Calculated properties

formula  space group  functional  remark  net magnetic moment μ [μB per atom]
NaMnSb (sodium manganese antimonide)  No. 62  r²SCAN+rVV10  -  0.00
yttrium borate (YBO<sub>3</sub>)  No. 62  DFT-r2SCAN  -  0.00
InTeI  No. 14  r²SCAN+rVV10  -  0.00
potassium hexabromostannate (K<sub>2</sub>SnBr<sub>6</sub>)  No. 7  r²SCAN+rVV10  -  0.00
BaRuTeO<sub>6</sub>  No. 149  DFT-r2SCAN  the magnetic order is undecided  0.00
CsCuBr2  Cmcm  r²SCAN+rVV10  -  0.00
K<sub>2</sub>Mn<sub>3</sub>Te<sub>4</sub> (potassium manganese telluride)  No. 72  DFT-r2SCAN  -  0.00
NaAgMoO4  C2/m  DFT-r2SCAN  -  0.00
NaMn<sub>2</sub>AsS  No. 38  DFT-r2SCAN  -  0.00
CaNp<sub>2</sub>B<sub>6</sub> (calcium neptunium boride)  No. 65  DFT-r2SCAN  -  0.77
LaPtAl  Pnma  DFT-PBEsol  -  0.00
LiCuCl<sub>2</sub> (lithium copper chloride)  No. 194  DFT-r2SCAN  -  0.00